DFT results

formula; space group; case; method; first inflection point of the C K-edge with a full core hole [eV]; position of the first C K-edge XANES peak (full core hole) [eV]; σ_abs at the first C K-edge XAS peak (FCH) [Mb]; position of the carbon K-edge absorption maximum in the full core-hole (FCH) approximation [eV]
Ti5VC6; No. 12; element: C, hole: whole; r2SCAN, with a whole hole; 281.8; 284.9; 2.598; 284.9